α-GaN, nearest-neighbor S<sub>N</sub>–V<sub>Ga</sub> pair, charge 0, spin 1, about C1 symmetry, nucleus: Ga with 4 N at 1.93 to 1.96 Å, 1.93 Å from the atom with the most spin, the higher in isotropic coupling's size of 2 such; HSE (remark: the isotropic part lacks core polarization); isotropic ⁶⁹Ga hyperfine coupling a -50.2 MHz; axial ⁶⁹Ga hyperfine coupling b (A∥ = a + 2b) 0.47 MHz
beta-Ga<sub>2</sub>O<sub>3</sub> (space group C2/m), nearest-neighbor Be<sub>Ga</sub>–Hf<sub>Ga</sub> pair, charge +1, spin 1/2, on the Ga site with 4 O at a mean 1.84 Å and the Ga site with 6 O at a mean 2.00 Å, about C1 symmetry, nucleus: Ga with 4 O at 1.83 to 1.88 Å, 3.35 Å from the atom with the most spin; HSE (remark: the isotropic part lacks core polarization); isotropic ⁶⁹Ga hyperfine coupling a -3.25 MHz; axial ⁶⁹Ga hyperfine coupling b (A∥ = a + 2b) 0.41 MHz